Calculated properties

When Ca4Au (space group C2/m, monoclinic) is calculated with r²SCAN, with independent particles, the k (film, λ = 193 nm) is 1.41, the 193 nm refractive index (RI) of the film is 0.96 and the thickness for OD 3 at 193 nm is 80 nm.

When Ag4ZnIn (space group C2/m, monoclinic) is calculated with r²SCAN, with independent particles, the k (film, λ = 193 nm) is 1.23, the 193 nm refractive index (RI) of the film is 0.96 and the thickness for OD 3 at 193 nm is 92 nm.

When MgCuZn (space group Imma, orthorhombic) is calculated with r²SCAN, with independent particles, the k (film, λ = 193 nm) is 1.69 and the 193 nm refractive index (RI) of the film is 0.63.

When Pb2GeTeSe2 (space group P3m1, trigonal) is calculated with r²SCAN+rVV10 with the gap of HSE06, with independent particles, the k (film, λ = 193 nm) is 1.52 and the 193 nm refractive index (RI) of the film is 1.05.

We ran r²SCAN with the gap of HSE06, with independent particles on dolomite-type BaSn(BO3)2 and found that its k (film, λ = 193 nm) is 0.07 and its 193 nm refractive index (RI) of the film is 2.06.

When ZnRuO4 (space group P2/c, monoclinic) is calculated with r²SCAN with the gap of HSE06, with independent particles, the k (film, λ = 193 nm) is 1.19 and the 193 nm refractive index (RI) of the film is 2.18.

We ran r²SCAN, with independent particles on RuAl2 (space group I4/mmm, tetragonal) and found that its k (film, λ = 193 nm) is 2.55, its 193 nm refractive index (RI) of the film is 2.31 and its thickness for OD 3 at 193 nm is 40 nm.

We ran r²SCAN with the gap of HSE06, with independent particles on pseudowollastonite-type barium germanate (space group C2/c, monoclinic) and found that its k (film, λ = 193 nm) is 0.15 and its 193 nm refractive index (RI) of the film is 2.05.

We ran r²SCAN, with independent particles on Ti5Al2C2N (space group R-3m, rhombohedral) and found that its k (film, λ = 193 nm) is 2.45, its 193 nm refractive index (RI) of the film is 1.73 and its thickness for OD 3 at 193 nm is 44 nm.

When LaNi5In (space group P63/mmc, hexagonal) is calculated with r²SCAN, with independent particles, the k (film, λ = 193 nm) is 1.90, the 193 nm refractive index (RI) of the film is 1.10 and the thickness for OD 3 at 193 nm is 59 nm.

When Ca4InGe4 (space group C2/c, monoclinic) is calculated with r²SCAN, with independent particles, the k (film, λ = 193 nm) is 1.88 and the 193 nm refractive index (RI) of the film is 1.12.

When cubic cobalt monoxide (space group Fm-3m, cubic) is calculated with r²SCAN with the gap of HSE06, with independent particles, the k (film, λ = 193 nm) is 0.71 and the 193 nm refractive index (RI) of the film is 3.31.

We ran r²SCAN+rVV10, with independent particles on Li4Mg3Bi (space group Im-3m, cubic) and found that its k (film, λ = 193 nm) is 1.62, its 193 nm refractive index (RI) of the film is 0.42 and its thickness for OD 3 at 193 nm is 74 nm.

When V6CoNi (space group Pm-3) is calculated with r²SCAN, with independent particles, the k (film, λ = 193 nm) is 2.56, the 193 nm refractive index (RI) of the film is 0.90 and the thickness for OD 3 at 193 nm is 44 nm.

We ran r²SCAN, with independent particles on MgPd7Au4 (space group P4/mmm, tetragonal) and found that its k (film, λ = 193 nm) is 1.34 and its 193 nm refractive index (RI) of the film is 1.27.

We ran r²SCAN+U with the gap of HSE06, with independent particles on Li-aegirine (LiFeSi2O6) (space group C2/c, monoclinic) and found that its k (film, λ = 193 nm) is 0.40 and its 193 nm refractive index (RI) of the film is 1.65.